{"compound": "TiHfSiN", "space_group": "R3m", "method": "PET-MAD-S 1.6 (machine-learned potential)", "bulk modulus B [GPa]": 164}
{"compound": "RuPtNiSi₆", "space_group": "P3m1", "method": "MACE-MPA-0 (machine-learned potential)", "wavenumber of the lowest-lying optical phonon at the Brillouin zone centre (negative if imaginary) [cm⁻¹]": 41.85}
{"compound": "NaGaTe₂", "space_group": "I4/mcm", "system": "pressure: 1 GPa", "method": "TASK", "electron band mass [m0]": 0.24}
{"compound": "Cu₂TlSe₂O₁₀", "space_group": "C2/m", "system": "biaxial ε∥ = -1.5%, (001) plane", "method": "HSE06", "highest spin moment of any atom [Bohr magnetons]": 0.415}
{"compound": "ordered Ga₀.₂Al₀.₈P₀.₈As₀.₂", "space_group": "R3m", "method": "PBEsol", "V/N [Å3/atom]": 20.9}
{"compound": "NiAs-type MgSe", "experiment": "MgSe (zincblende, F-43m): band gap 4.0 eV", "method": "GW (G₀W₀@PBEsol)", "computed energy gap [eV]": 3.55}
{"compound": "MgZn₂Se₃", "space_group": "Imm2", "method": "MACE-MPA-0 (machine-learned potential)", "V/N [Å3/atom]": 24.9}
{"compound": "Cd3Hg3Be5ZnS12", "space_group": "P31m", "system": "-3% biaxial strain in the (0001) plane", "method": "PBE", "V/N [Å3/atom]": 19.6}
{"compound": "Ag₂Cu₇Sn₂Sb", "space_group": "P3m1", "method": "LDA", "electronic density of states near the Fermi level (within about 0.4 eV) [states/eV per atom]": 0.246}
{"compound": "CaMn₂Pb₂", "space_group": "I4/mmm", "system": "AFM, alternating (100) planes", "method": "PBE", "electronic density of states near the Fermi level (within about 0.4 eV) [states/eV per atom]": 0.654, "highest spin moment of any atom [Bohr magnetons]": 3.632, "energy referenced to the solution from a ferromagnetic initial guess [meV per Mn atom]": -111.7}
{"compound": "PdSeS", "space_group": "Pca2₁", "method": "rev-vdW-DF2", "formation energy from the elements [eV/atom]": -0.31}
{"compound": "CuZnNI", "space_group": "R3m", "method": "r2SCAN", "computed energy gap [eV]": 0.00}
{"compound": "Cd10SSe8Te", "space_group": "Cm", "method": "PBEsol", "V/N [Å3/atom]": 28.4}
{"compound": "NiCd₃", "space_group": "Pm-3m", "system": "fixed PdCd₃ cell", "method": "PBE", "bulk modulus B [GPa]": 68}
{"compound": "Ga4PAsSb2", "space_group": "Cm", "method": "optB88-vdW", "V/N [Å3/atom]": 26.3}
{"compound": "Ag3Al", "space_group": "Fm-3m", "method": "PBE", "electronic density of states near the Fermi level (within about 0.2 eV) [states/eV per atom]": 0.255, "average vF [10⁵ m/s]": 13.66}
{"compound": "Ni2Fe2N", "space_group": "P4/mmm", "method": "MACE-MPA-0 (machine-learned potential)", "modulus of rigidity (Hill average) [GPa]": 87.59, "E_Hill [GPa]": 226.0, "c11 [GPa]": 261.6, "c12 [GPa]": 110.7, "c13 [GPa]": 120.9, "c33 [GPa]": 429.6}
{"compound": "MnCoSi", "space_group": "P6₃/mmc", "method": "PBEsol", "magnetic moment [μB per atom]": 0.81}
{"compound": "Na₂LiAg₂F₅", "space_group": "Imm2", "method": "PBE", "maximum first-shell bond length around fluorine [Å]": 2.494}
{"compound": "TaNbCN", "space_group": "P-6", "system": "[0001] axis strained uniaxially by +2%", "method": "PBE", "V/N [Å3/atom]": 12.1}
{"compound": "ordered Ge₀.₅Si₀.₅O₂", "space_group": "Cmmm", "method": "PW91", "electron band mass [m0]": 0.32}
{"compound": "Hf₂Zr₂C₃N", "space_group": "R3m", "method": "PBEsol", "formation energy from the elements [eV/atom]": -1.26}
{"compound": "BaPb", "space_group": "Cmcm", "system": "-0.8% biaxial strain in the (001) plane", "method": "PBEsol", "maximum first-shell bond length around lead [Å]": 3.109, "out-of-plane strain ε⊥ for the (001) orientation [%]": 0.532}
{"compound": "Cd₃BeS₃Se", "space_group": "R3m", "method": "r2SCAN", "V/N [Å3/atom]": 23.0}